Computed values

GdBi2O4F in P4/mmm was studied in r2SCAN meta-GGA, where its Gd 5d orbital occupancy per atom equals 1.1, its gadolinium 5d band centre (filled states only, valence band top at zero) equals -2.99 eV, its Gd 4f orbital occupancy per atom equals 7.1, its gadolinium 4f band centre (filled states only, valence band top at zero) equals -2.22 eV, its Bi 6s orbital occupancy per atom equals 1.7 and its bismuth 6s band centre (filled states only, valence band top at zero) equals -8.29 eV.